orthorhombic Cs2K3ClI4 in Immm; MACE-MPA-0 (machine-learned potential); polycrystalline shear modulus in the Voigt-Reuss-Hill approximation 4.98 GPa; Young's modulus (Voigt–Reuss–Hill average) 12.85 GPa; maximum zone-centre vibrational frequency of the computational cell 135.9 cm^-1; ν_H 0.290; aggregate compressional wave velocity V_P 2.309 km/s; transverse sound velocity v_t of the polycrystalline aggregate 1.256 km/s
TiNb2Al9 in Fmmm; PET-MAD-S 1.6 (machine-learned potential); polycrystalline shear modulus in the Voigt-Reuss-Hill approximation 95.08 GPa; Young's modulus (Voigt–Reuss–Hill average) 223.5 GPa; ν_H 0.175; aggregate compressional wave velocity V_P 7.583 km/s; transverse sound velocity v_t of the polycrystalline aggregate 4.758 km/s; Debye temperature from elastic constants 622.9 K